hybrid DFT (HSE06) gives a neutral palladium vacancy defect (VPd) (site 1 of 3) in Sc₆Pd₅In in C2/m, No. 12 (24-atom supercell, referenced to the pure elements) (remark: doubtful: it includes the strain energy of another functional's geometry) a defect formation energy of 2.50 eV.
DFT (r2SCAN) predicts that the (100) surface of Hf₂TiC₂ in C2/m, No. 12 (film 9.5 angstroms in thickness) has a surface energy σ of 2.79 J/m2.
hybrid DFT (HSE06) predicts that Sr₆TiO₈ in Fm3̄m, No. 225 (remark: doubtful: two programs disagree under PBEsol) has an electron effective mass of 0.57 mₑ.
hybrid DFT (HSE06) predicts that the (010) surface of SrO₂ in C2/c, No. 15 (film 5.7 angstroms in thickness) has a surface energy σ of 1.12 J/m2.
MS-PBEl predicts that Co₈Fe₄SiGe₃ in Pm3̄m, No. 221 has a density of states within about 0.4 eV of the Fermi energy of 0.435 states/eV per atom and a maximum local spin moment of 3.106 μ_B.
DFT (PBEsol) gives Sc8Cu8PO15 in P3m1 a calculated largest spacing between adjacent energy levels near the Fermi level of 1.611 eV and a calculated HOMO-LUMO gap of 0.000 eV.
DFT (r2SCAN) gives CaLaS₂ in P4/mmm, No. 123 an E_form of -2.42 eV/atom.
r²SCAN+rVV10 predicts that a 2D slab of ZrSnS₄ in Pmn2₁, No. 31 (1L nanosheet) has a harmonic mean of the directional hole effective masses of 0.357 mₑ.
r²SCAN+SOC predicts that the (110) surface of NbPt₂ in Immm, No. 71 (film 9.1 angstroms in thickness) (remark: doubtful: it includes the strain energy of another functional's geometry) has a surface energy σ of 1.99 J/m2.
DFT (PBEsol) predicts that SrAl₂Ge₂ in Fmmm, No. 69 has an a of 5.920 Å, a b lattice parameter of 5.934 Å, a c-axis lattice parameter of 12.18 Å, a density of 4.452 g/cc, a nearest-neighbor distance averaged over all atoms of 2.743 Å and an average nearest-neighbor distance around Sr (CN = 16) of 3.511 Å.
r²SCAN-L predicts that phosphorus on the arsenic site (PAs) (next to 3 Ga and 1 In) in ordered In₀.₅Ga₀.₅As in Pmm2, No. 25 (on 1 of 12 sublattice sites) (remark: doubtful: it includes the strain energy of another functional's geometry) has a substitution energy E_sub of -0.01 eV.
DFT (PBEsol) predicts that Ba₂Sn₃PbTe₆ in Cm, No. 8 has an E_form of -0.76 eV/atom.
SevenNet-l3i5 (machine-learned potential) predicts that the (110) surface of CaYCu₂Ga₄ in Amm2, No. 38 (film 5.3 angstroms in thickness) has a surface energy σ of 0.98 J/m2.
DFT (r2SCAN) gives germanium on the oxygen site (Ge_O) (next to 2 V) in cubic HfV₂O₇ in Pa3̄, No. 205 (on 1 of 28 sublattice sites) a substitution energy E_sub of 6.99 eV.
rev-vdW-DF2 predicts that a 2D slab of TaVMo₂O₁₁ in R3m, No. 160 (2L) has a cleaving energy of 0.44 J/m2.
DFT (PBEsol) gives YbNi₄P₂ in P4₂/mnm, No. 136 an E_form of -0.86 eV/atom.